Calculated properties

formula; space group; method; color coordinate L*; CIELAB a* (+ red, − green); b* value; CIELAB chroma C*
SrPt4Bi; #216; r2SCAN; 76; 4; -3; 5
LaRhGa6; #123; r2SCAN; 79; 3; 2; 3
CaAgGa4; #63; r2SCAN; 88; -1; 2; 2
TaCo2Ru; #123; r2SCAN; 81; 0.00; 0.00; 0.00